DFT results

Q: What does G0W0@r²SCAN + r²SCAN relaxation energies give for Sb at the Zn position (Sb_Zn) in IGZO (ZnInGaO₄) (space group R3m, no. 160) (remark: a charge may not be stable; the host's gap may be too narrow; not converged with the cell's size; not checked against measurements)?
A: The transition level above valence band (+2/+1) is 2.72 eV.